Within phonons alone in PBEsol, with the spins held in order, at 300 K, orthorhombic MnCoSi [Pnma] is found to have an electron mean free path due to electron-phonon scattering at 300 K of 5.8 nm and a resistivity due to electron-phonon scattering at 300 K of 55.63 micro-ohm cm.

Co5Pt [C2/m] was studied in phonons alone in PBEsol, with the spins held in order, at 300 K, where its electron mean free path due to electron-phonon scattering at 300 K equals 50.3 nm and its resistivity due to electron-phonon scattering at 300 K equals 3.40 micro-ohm cm.

Within phonons alone in PBEsol, with the spins held in order, at 300 K, TiMn2GaC2 [#194] is found to have an electron mean free path due to electron-phonon scattering at 300 K of 7.1 nm and a resistivity due to electron-phonon scattering at 300 K of 37.23 micro-ohm cm.

Fe13Ge2 [#2] was studied in phonons alone in PBEsol, with the spins held in order, at 300 K, where its electron mean free path due to electron-phonon scattering at 300 K equals 7.1 nm and its resistivity due to electron-phonon scattering at 300 K equals 25.48 micro-ohm cm.

Fe5Pd7 [C2/m] was studied in phonons alone in PBEsol, with the spins held in order, at 300 K, where its electron mean free path due to electron-phonon scattering at 300 K equals 58.5 nm and its resistivity due to electron-phonon scattering at 300 K equals 3.41 micro-ohm cm.

Within phonons alone in PBEsol, with the spins held in order, at 300 K, Fe13Ga3 [#38] is found to have an electron mean free path due to electron-phonon scattering at 300 K of 8.3 nm and a resistivity due to electron-phonon scattering at 300 K of 27.46 micro-ohm cm.

MnAl3 [I4/mmm] was studied in phonons alone in PBEsol, with the spins held in order, at 300 K, where its electron mean free path due to electron-phonon scattering at 300 K equals 6.9 nm and its resistivity due to electron-phonon scattering at 300 K equals 31.56 micro-ohm cm. In experiments on MnAl3 (phase not stated), the resistivity is 500 μΩ cm.

Ni5Pt3 [#123] was studied in phonons alone in PBEsol, with the spins held in order, at 300 K, where its electron mean free path due to electron-phonon scattering at 300 K equals 29.2 nm and its resistivity due to electron-phonon scattering at 300 K equals 4.29 micro-ohm cm.

Within phonons alone in PBEsol, with the spins held in order, at 300 K, MnCu4Sn [F-43m] is found to have an electron mean free path due to electron-phonon scattering at 300 K of 15.2 nm and a resistivity due to electron-phonon scattering at 300 K of 18.16 micro-ohm cm.

Fe2CoGa [F-43m] was studied in phonons alone in PBEsol, with the spins held in order, at 300 K, where its electron mean free path due to electron-phonon scattering at 300 K equals 17.83 nm and its resistivity due to electron-phonon scattering at 300 K equals 9.58 micro-ohm cm.

Fe3Pt4Cu [#123] was studied in phonons alone in PBEsol, with the spins held in order, at 300 K, where its electron mean free path due to electron-phonon scattering at 300 K equals 29.4 nm and its resistivity due to electron-phonon scattering at 300 K equals 4.67 micro-ohm cm.

Within phonons alone in PBEsol, with the spins held in order, at 300 K, YFeCo3B [#191] is found to have an electron mean free path due to electron-phonon scattering at 300 K of 2.25 nm and a resistivity due to electron-phonon scattering at 300 K of 141.67 micro-ohm cm.

Heusler Rh2MnPb was studied in phonons alone in PBEsol, with the spins held in order, at 300 K, where its electron mean free path due to electron-phonon scattering at 300 K equals 13.2 nm and its resistivity due to electron-phonon scattering at 300 K equals 15.73 micro-ohm cm.

D019 Fe3Sn [P63/mmc] was studied in phonons alone in PBEsol, with the spins held in order, at 300 K, where its electron mean free path due to electron-phonon scattering at 300 K equals 7.7 nm and its resistivity due to electron-phonon scattering at 300 K equals 21.08 micro-ohm cm.

Within phonons alone in PBEsol, with the spins held in order, at 300 K, Fe3Co2 [#166] is found to have an electron mean free path due to electron-phonon scattering at 300 K of 59.3 nm and a resistivity due to electron-phonon scattering at 300 K of 2.47 micro-ohm cm.

Within phonons alone in PBEsol, with the spins held in order, at 300 K, FeCoP [Pnma] is found to have an electron mean free path due to electron-phonon scattering at 300 K of 12.4 nm and a resistivity due to electron-phonon scattering at 300 K of 52.56 micro-ohm cm.

Sr2MnZn2As2O2 [#139] was studied in phonons alone in PBEsol, with the spins held in order, at 300 K, where its electron mean free path due to electron-phonon scattering at 300 K equals 9.3 nm and its resistivity due to electron-phonon scattering at 300 K equals 83.86 micro-ohm cm.

Within phonons alone in PBEsol, with the spins held in order, at 300 K, Fe5Co6Al [Immm] is found to have an electron mean free path due to electron-phonon scattering at 300 K of 40.7 nm and a resistivity due to electron-phonon scattering at 300 K of 3.70 micro-ohm cm.

Within phonons alone in PBEsol, with the spins held in order, at 300 K, MnNi2 [#141] is found to have an electron mean free path due to electron-phonon scattering at 300 K of 15.9 nm and a resistivity due to electron-phonon scattering at 300 K of 8.32 micro-ohm cm.

Fe13Co2 [#12] was studied in phonons alone in PBEsol, with the spins held in order, at 300 K, where its electron mean free path due to electron-phonon scattering at 300 K equals 13.7 nm and its resistivity due to electron-phonon scattering at 300 K equals 8.41 micro-ohm cm.

TiMnFe4 [#216] was studied in phonons alone in PBEsol, with the spins held in order, at 300 K, where its electron mean free path due to electron-phonon scattering at 300 K equals 5.6 nm and its resistivity due to electron-phonon scattering at 300 K equals 22.34 micro-ohm cm.

L12 MnZn3 was studied in phonons alone in PBEsol, with the spins held in order, at 300 K, where its electron mean free path due to electron-phonon scattering at 300 K equals 11.4 nm and its resistivity due to electron-phonon scattering at 300 K equals 15.93 micro-ohm cm.

Fe3Ge [Fm-3m] was studied in phonons alone in PBEsol, with the spins held in order, at 300 K, where its electron mean free path due to electron-phonon scattering at 300 K equals 14.9 nm and its resistivity due to electron-phonon scattering at 300 K equals 11.14 micro-ohm cm.

Within phonons alone in PBEsol, with the spins held in order, at 300 K, MnCo5Al4 [#123] is found to have an electron mean free path due to electron-phonon scattering at 300 K of 42.5 nm and a resistivity due to electron-phonon scattering at 300 K of 12.28 micro-ohm cm.